monoclinic Y2Mn2C3 [#12] by DFT-r2SCAN → nearest-neighbour bond length d(Mn–C) 1.87 Å, nearest-neighbour bond length d(Y–C) 2.46 Å
tetragonal Rb5NaO2Se [#123] by r²SCAN+rVV10 shifted to the HSE06 gap → calculated E_onset − Eg 0.07 eV, photon energy hν at the 10 per micron onset of direct absorption 3.26 eV, direct contribution to the absorption coefficient at 589 nm 4.8 per μm, ideal solar conversion efficiency of a 0.5 micron thick PV cell without phonon-assisted absorption 25.6 %
monoclinic C9H12N2O5 [#4] by r²SCAN+rVV10 shifted to the HSE06 gap → RI at 589 nm (9° from the c axis) 1.74, n (E ∥ b, λ = 589 nm) 1.80, refractive index n for 589 nm light polarised nearly normal to the b–c plane 1.83
triclinic C32H28N2S4 [#2] by r²SCAN+rVV10 shifted to the HSE06 gap → photon energy hν at the 1 per micron onset of direct absorption 3.72 eV, calculated E_onset − Eg 0.02 eV, photon energy hν at the 10 per micron onset of direct absorption 4.04 eV, direct contribution to the absorption coefficient at 589 nm 0.00 per μm, ideal solar conversion efficiency of a 0.5 micron thick PV cell without phonon-assisted absorption 0.5 %
rhombohedral Tl6UO12 [#148] by DFT-r2SCAN → electron eff. mass (ab plane) 0.38 m_e, electron effective mass along the c axis 0.28 m_e
orthorhombic Sr2Ir3Ge5 [#72] by DFT-r2SCAN → volume 19 Å^3/atom
monoclinic Ca3AgSi3 [#12] by DFT-r2SCAN → mean imaginary part of the interband dielectric function from 800 to 2500 nm 9.9
tetragonal BaMg2InGa [#107] by DFT-r2SCAN → color coordinate L* 80, a* -1, b* value 9, C* value in CIELAB color space 10
orthorhombic Ba5(BO3)3Br [#20] by DFT-r2SCAN → shear elastic modulus 21.3 GPa, tensile modulus 57.7 GPa, Poisson's ratio σ 0.35, crystal density 4.96 g/cm3, inverse volume compressibility 64.6 GPa, universal elastic anisotropy index 0.31
orthorhombic BiMnS2Cl [#62] by r²SCAN shifted to the HSE06 gap → refractive index n (λ → ∞) 2.71, ion-clamped dielectric constant 7.36, refractive index at a wavelength of 589 nm 2.95, birefringence Δn at long wavelengths 0.192, birefringence at 589 nm 0.269, νd 8.4
trigonal Mg6Ir2Pt [#164] by DFT-r2SCAN → bulk modulus K 96 GPa
monoclinic Na2Co2(C2O4)3·2H2O [#14] by DFT-HSE06 → maximum absolute site-projected moment within Co spheres 2.63 Bohr magnetons
orthorhombic BaSr2CdO4 [#63] by DFT-r2SCAN → electron band mass 0.46 m_e
trigonal KCaScCl6 [#163] by DFT-HSE06 → calculated bandgap energy 5.8 eV
MnGa2TeO8 [Cmmm] by r²SCAN+U → electron effective mass along the c axis 2.7 m_e, electron effective mass along [010] 9.2 m_e, me* along a 11 m_e
tetragonal Sc3Rh2Ga [#123] by DFT-r2SCAN → number of electrons in occupied 3d states per Sc atom 1.8, band center ε_3d − EF of occupied Sc states -2.46 eV, number of electrons in occupied 4d states per Rh atom 8.4, band center ε_4d − EF of occupied Rh states -2.93 eV, number of electrons in occupied 4s states per Ga atom 1.2, band center ε_4s − EF of occupied Ga states -6.66 eV
AcCl3 [P63/m] by r²SCAN+rVV10 shifted to the HSE06 gap → real part of the refractive index at 589 nm with the electric field perpendicular to c 1.85, refractive index n in the crystallographic c direction at λ = 589 nm 1.88
YPdSi2 [Cmcm] by DFT-r2SCAN → number of electrons in occupied 4d states per Y atom 2.1, band center ε_4d − EF of occupied Y states -2.68 eV, number of electrons in occupied 4d states per Pd atom 9.2, band center ε_4d − EF of occupied Pd states -4.60 eV, number of electrons in occupied 3p states per Si atom 2.9, band center ε_3p − EF of occupied Si states -3.76 eV
triclinic C5H10N7NaO2 [#2] by r²SCAN+rVV10 shifted to the HSE06 gap → refractive index for 589 nm light polarised at an angle of 54° to the b-axis 1.58, 589 nm refractive index along an indicatrix axis inclined at 32° to a 1.64, RI at 589 nm (34° from the c axis) 1.75
orthorhombic LaAl3 [#63] by DFT-r2SCAN → density of electronic states at εF 0.22 per eV per atom
orthorhombic Y2Ni2Sn [#71] by DFT-r2SCAN → average Y Bader charge 1.57 e, average Ni Bader charge -1.06 e, average Sn Bader charge -1.02 e
Li2ThCl8 [C2/m] by r²SCAN+rVV10 → volume 29 Å^3/atom
cubic BaSrCaSeO6 [#216] by r²SCAN + spin-orbit coupling → valence-band split-off energy 0.019 eV, spin-splitting energy ΔE (VB) 0.00 meV, magnitude of the conduction-band spin splitting 0.00 meV
LaCm3O4Br4 [Amm2] by r²SCAN+rVV10 → a-axis hole effective mass 4.8 m_e, hole eff. mass (b direction) 15 m_e